Calculated properties

crystal; symmetry; system; theory; optical reflectivity at a wavelength of 589 nm [%]; index of refraction at 589 nm; Im(ñ) at 589 nm; index of refraction at 193 nm; Im(ñ) at 193 nm
Ba₂CuFeO₃S; P4/nmm; -1.2% isotropic strain within the (100) plane; DFT (r2SCAN); 20.42; 2.641; 0.130; 2.015; 0.945